With mTASK, we obtain for P substituting for N (5-fold site) in Li4Sr3Ge2N6 (C2/m) (1 in 18) a calculated maximum gap around the Fermi energy of 3.564 eV and a calculated energy gap between occupied and unoccupied states of 3.564 eV.
Calculations on a neutral F-site vacancy (site 5 of 6) in a sheet of MnAs2F12 (45-atom host supercell) with r²SCAN (remark: doubtful) yield an IP of 7.8 eV.
With HSE06, we obtain for the (010) surface plane of Hg2Zn2S3Se (Cm) (film 4.0 angstroms in thickness) a calculated electronic band gap of 3.0 eV.
With MACE-MPA-0 (machine-learned potential), we obtain for the (001) surface plane of SnGe2 (I41/amd) (d_slab = 9.0 Å, hydrogen termination) a γ (relative to bulk and molecular H2) of 0.404 J m⁻².
With r²SCAN, we obtain for N replacing O (site 1 of 3) in LaIrO5 (C2/c) (10% N doping) a lattice parameter a of 9.250 Å, a lattice parameter b of 6.670 Å, a c of 7.522 Å, a doped-site bond distance d_avg, averaged over the 2 nearest neighbours of 1.814 Å and a relative change in volume per atom of -0.271 %.
Calculations on the (010) surface plane of NbNiGe (Pnma) (film 3.7 angstroms in thickness) with HSE06 yield an E_vac − E_F of 4.4 eV.
With HISS+SOC, we obtain for the (100) surface of HgZnTe2 (Pmn21) (4.4 Å film) an EA of 3.2 eV.
With HSEsol, we obtain for the (100) surface plane of CaZn2GaSi (I-4m2) (film 6.0 angstroms in thickness) an E_vac − E_F of 4.0 eV.
With HSEsol, we obtain for the (110) surface of ZrRuIrAl (F-43m) (6.6 Å film) a calculated electronic band gap of 0.0 eV.
Calculations on a neutral Sc vacancy in C15 ScIr2 (Fd-3m) (24-atom cell) with r²SCAN yield a DOS within ~0.4 eV of E_F of 0.764 states/eV per atom.
Calculations on neutral O in an interstitial position in Cr2Ir (Fd-3m) (24-atom host supercell) with r2SCAN-L yield a DOS within ~0.4 eV of E_F of 0.777 states/eV per atom.
With r²SCAN, we obtain for Co3NiMn4 (Im-3m) a formation energy per atom of -0.2 eV atom⁻¹.
With PET-OMAD-S (machine-learned potential), we obtain for the (100) surface plane of YTe2 (P4/nmm) (film 11.0 angstroms in thickness) a specific surface energy of 0.5 J m⁻².
With PBEsol, we obtain for Cr replacing Mn in MnFe3Co3 (Fmm2) (25% Cr doping) (remark: doubtful) a DOS within ~0.4 eV of E_F of 1.143 states/eV per atom, a spin polarization near the Fermi level of -28.43 %, a total spin moment per cell of 53.09 μB and a maximum spin magnetic moment on a single atom of 2.552 μB.
With PET-OMat-S (machine-learned potential), we obtain for Si replacing P in In4NPAs2 (Pmm2) (1 out of 4) a substitution energy E_sub of 1.5 eV.
With r²SCAN, we obtain for the (100) surface plane of FeIr2Ni (I-4m2) (film 3.6 angstroms in thickness) a calculated electronic band gap of 0.0 eV.
With r²SCAN, we obtain for K3RbCd2Cl4Br4 (Amm2) (remark: doubtful) an orientationally averaged effective hole mass (harmonic average) of 1.756 mₑ.
With HISS, we obtain for the (11-20) surface plane of Nb4SnC2S (P-6m2) (film 6.5 angstroms in thickness) an E_vac − E_F of 4.0 eV.
Calculations on MnI4 (P-1) with r2SCAN+rVV10 (remark: doubtful: the moment doesn't fit the electron count, so bands are partly filled on this k-mesh) yield a maximum spin magnetic moment on a single atom of 3.775 μB.
Calculations on YTiPd6 (Pmm2) with MS-PBEl yield a DOS within ~0.4 eV of E_F of 0.485 states/eV per atom.
Calculations on neutral C in an interstitial position in Fe3ZnAl4 (P4/mmm) (32-atom host supercell) with PBEsol+DMFT yield a largest lasting magnetic moment of any d shell in the paramagnetic regime of 0.959 μB and a largest equal-time local magnetic moment of any d shell of 1.853 μB.
With MS-PBEl, we obtain for a neutral O-site vacancy in Zr4CO (Pnc2) (24-atom simulation cell, with respect to the elemental phases) (remark: doubtful: it includes the strain energy of another functional's geometry) an E_f of 5.6 eV.
With MS-PBEl, we obtain for In2Ag12AlGa (I4/mmm) a DOS within ~0.4 eV of E_F of 0.293 states/eV per atom and an energy relative to the composition-weighted average of InAg6Al and InAg6Ga in their P4/mmm forms of 0.943 meV/atom.
Calculations on a neutral Pb-site vacancy in Zr2PbC (P63/mmc) (32-atom host supercell) with r2SCAN+SOC yield a DOS within ~0.4 eV of E_F of 0.445 states/eV per atom.